At the r2SCAN meta-GGA level, AgScP2O7 (No. 5) (temp. 600 K) shows a wavenumber below which vibrational modes carry 50% of the heat current of 119 cm⁻¹ and a wavenumber below which vibrational modes carry 90% of the heat current of 519 cm⁻¹.
According to r²SCAN+rVV10, Cu2InGaTe4 (No. 121) (temp. 600 K) has a wavenumber below which vibrational modes carry 50% of the heat current of 31 cm⁻¹ and a wavenumber below which vibrational modes carry 90% of the heat current of 75 cm⁻¹.
At the r2SCAN meta-GGA level, BaSiO3 (C2/c) (at 300 K) shows a wavenumber below which vibrational modes carry 50% of the heat current of 42 cm⁻¹ and a wavenumber below which vibrational modes carry 90% of the heat current of 94 cm⁻¹.
At the r2SCAN meta-GGA level, calcium pyroniobate (No. 2) (temp. 600 K) shows a wavenumber below which vibrational modes carry 50% of the heat current of 53 cm⁻¹ and a wavenumber below which vibrational modes carry 90% of the heat current of 384 cm⁻¹.
At the r2SCAN meta-GGA level, orthorhombic barium disilicate (temp. 600 K) shows a wavenumber below which vibrational modes carry 50% of the heat current of 117 cm⁻¹ and a wavenumber below which vibrational modes carry 90% of the heat current of 620 cm⁻¹.
At the r²SCAN+U level, LaCr(PO4)2 (No. 147) (temp. 300 K) shows a wavenumber below which vibrational modes carry 50% of the heat current of 116 cm⁻¹ and a wavenumber below which vibrational modes carry 90% of the heat current of 363 cm⁻¹.
According to r2SCAN meta-GGA, Ga2SiSe (No. 122) (temp. 600 K) has a wavenumber below which vibrational modes carry 50% of the heat current of 50 cm⁻¹ and a wavenumber below which vibrational modes carry 90% of the heat current of 119 cm⁻¹.
At the r2SCAN meta-GGA level, aluminum orthoniobate (No. 60) (temp. 300 K) shows a wavenumber below which vibrational modes carry 50% of the heat current of 116 cm⁻¹ and a wavenumber below which vibrational modes carry 90% of the heat current of 320 cm⁻¹.
According to r²SCAN+rVV10, Mg2In2SeS4 (No. 164) (temp. 300 K) has a wavenumber below which vibrational modes carry 50% of the heat current of 61 cm⁻¹ and a wavenumber below which vibrational modes carry 90% of the heat current of 104 cm⁻¹.
At the r2SCAN meta-GGA level, Na2PtTeO6 (No. 163) (temp. 600 K) shows a wavenumber below which vibrational modes carry 50% of the heat current of 80 cm⁻¹ and a wavenumber below which vibrational modes carry 90% of the heat current of 145 cm⁻¹.
At the r²SCAN+rVV10 level, PdSe2O5 (No. 15) (temp. 300 K) shows a wavenumber below which vibrational modes carry 50% of the heat current of 41 cm⁻¹ and a wavenumber below which vibrational modes carry 90% of the heat current of 181 cm⁻¹.
At the r2SCAN meta-GGA level, LiOsF6 (No. 148) (temp. 300 K) shows a wavenumber below which vibrational modes carry 50% of the heat current of 39 cm⁻¹ and a wavenumber below which vibrational modes carry 90% of the heat current of 218 cm⁻¹.
According to r²SCAN+rVV10, MgAl2Te4 (I-4) (at 600 K) has a wavenumber below which vibrational modes carry 50% of the heat current of 34 cm⁻¹ and a wavenumber below which vibrational modes carry 90% of the heat current of 79 cm⁻¹.
At the r²SCAN+U level, ZnMnTeO6 (No. 163) (temp. 300 K) shows a wavenumber below which vibrational modes carry 50% of the heat current of 74 cm⁻¹ and a wavenumber below which vibrational modes carry 90% of the heat current of 266 cm⁻¹.
According to r2SCAN meta-GGA, Li4Ca(BO3)2 (Pnnm) (at 300 K) has a wavenumber below which vibrational modes carry 50% of the heat current of 63 cm⁻¹ and a wavenumber below which vibrational modes carry 90% of the heat current of 191 cm⁻¹.
According to r²SCAN+rVV10, Pd2SnO6 (No. 12) (temp. 300 K) has a wavenumber below which vibrational modes carry 50% of the heat current of 108 cm⁻¹ and a wavenumber below which vibrational modes carry 90% of the heat current of 227 cm⁻¹.
At the r²SCAN+rVV10 level, ordered Ba0.75Sr0.25S (No. 65) (temp. 300 K) shows a wavenumber below which vibrational modes carry 50% of the heat current of 36 cm⁻¹ and a wavenumber below which vibrational modes carry 90% of the heat current of 96 cm⁻¹.
According to r2SCAN meta-GGA, Li10Zn4O9 (No. 137) (temp. 300 K) has a wavenumber below which vibrational modes carry 50% of the heat current of 67 cm⁻¹ and a wavenumber below which vibrational modes carry 90% of the heat current of 174 cm⁻¹.
At the r2SCAN meta-GGA level, Mg2ZnF6 (No. 164) (temp. 600 K) shows a wavenumber below which vibrational modes carry 50% of the heat current of 68 cm⁻¹ and a wavenumber below which vibrational modes carry 90% of the heat current of 221 cm⁻¹.
At the r2SCAN meta-GGA level, rock-salt holmium(III) nitride (temp. 300 K) shows a wavenumber below which vibrational modes carry 50% of the heat current of 116 cm⁻¹ and a wavenumber below which vibrational modes carry 90% of the heat current of 326 cm⁻¹.
At the r²SCAN+rVV10 level, ordered Mg0.25Cd0.75Te (No. 121) (temp. 300 K) shows a wavenumber below which vibrational modes carry 50% of the heat current of 22 cm⁻¹ and a wavenumber below which vibrational modes carry 90% of the heat current of 52 cm⁻¹.
According to r2SCAN meta-GGA, SbO2F (No. 15) (temp. 300 K) has a wavenumber below which vibrational modes carry 50% of the heat current of 79 cm⁻¹ and a wavenumber below which vibrational modes carry 90% of the heat current of 156 cm⁻¹.
At the r2SCAN meta-GGA level, Ba7Pd(BO3)6 (No. 148) (temp. 600 K) shows a wavenumber below which vibrational modes carry 50% of the heat current of 39 cm⁻¹ and a wavenumber below which vibrational modes carry 90% of the heat current of 113 cm⁻¹.
According to r2SCAN meta-GGA, AgCuF6 (No. 148) (temp. 600 K) has a wavenumber below which vibrational modes carry 50% of the heat current of 61 cm⁻¹ and a wavenumber below which vibrational modes carry 90% of the heat current of 182 cm⁻¹.
According to r²SCAN+rVV10, BaSb (P-62m) (at 300 K) has a wavenumber below which vibrational modes carry 50% of the heat current of 36 cm⁻¹ and a wavenumber below which vibrational modes carry 90% of the heat current of 76 cm⁻¹.
At the r²SCAN+rVV10 level, Ba2GdCl7 (P21/c) (at 300 K) shows a wavenumber below which vibrational modes carry 50% of the heat current of 28 cm⁻¹ and a wavenumber below which vibrational modes carry 90% of the heat current of 130 cm⁻¹.
At the r2SCAN meta-GGA level, PbZrO4 (I41md) (at 300 K) shows a wavenumber below which vibrational modes carry 50% of the heat current of 65 cm⁻¹ and a wavenumber below which vibrational modes carry 90% of the heat current of 169 cm⁻¹.
According to r2SCAN meta-GGA, PdAl2 (No. 225) (temp. 300 K) has a wavenumber below which vibrational modes carry 50% of the heat current of 73 cm⁻¹ and a wavenumber below which vibrational modes carry 90% of the heat current of 252 cm⁻¹.
At the r²SCAN+U level, MnGa2WO8 (No. 65) (temp. 600 K) shows a wavenumber below which vibrational modes carry 50% of the heat current of 107 cm⁻¹ and a wavenumber below which vibrational modes carry 90% of the heat current of 388 cm⁻¹.
At the r2SCAN meta-GGA level, BaSr2TiO5 (Immm) (at 300 K) shows a wavenumber below which vibrational modes carry 50% of the heat current of 80 cm⁻¹ and a wavenumber below which vibrational modes carry 90% of the heat current of 320 cm⁻¹.
At the r2SCAN meta-GGA level, sodium zinc orthosilicate (No. 7) (temp. 300 K) shows a wavenumber below which vibrational modes carry 50% of the heat current of 54 cm⁻¹ and a wavenumber below which vibrational modes carry 90% of the heat current of 133 cm⁻¹.
According to r2SCAN meta-GGA, SrMgB2O5 (No. 14) (temp. 300 K) has a wavenumber below which vibrational modes carry 50% of the heat current of 65 cm⁻¹ and a wavenumber below which vibrational modes carry 90% of the heat current of 222 cm⁻¹.